Within r²SCAN, P at a Σ = 13 (431)[-111] symmetric tilt GB in body-centred cubic Mo (one segregated atom for every 1.01 nm² of boundary) (remark: not checked against measurements) is found to have a free-surface segregation energy from a substitutional site in bulk Mo (negative if bound) (solute at its most stable site on either fracture surface) of -2.79 eV.